monoclinic ZrO2 (P2_1/c, #14), carbon-scandium pair (C_O–Sc_Zr), charge +1, spin 1, on the O site with 3 Zr at a mean 2.09 Å, about C1 symmetry, nucleus: Zr with 6 O at 2.10 to 2.23 Å and 1 C at 2.37 Å, 2.37 Å from the atom with the most spin | HSE06 hybrid DFT (remark: the isotropic part is numerically unsure by about 3 MHz; the isotropic part lacks core polarization) | principal ⁹¹Zr hyperfine value (smallest in size) -29.1 MHz | principal ⁹¹Zr hyperfine value (middle in size) -30.6 MHz | principal ⁹¹Zr hyperfine value (largest in size) -47.9 MHz